Simulation summary

Compound  Space group  Theory  Alloy formation enthalpy from the Cmmm parent compounds Y2Ni2Sn and Y2Co2Sn [meV atom⁻¹]
Y2CoNiSn  Pm, No. 6  PET-OMat-S (machine-learned potential)  25.61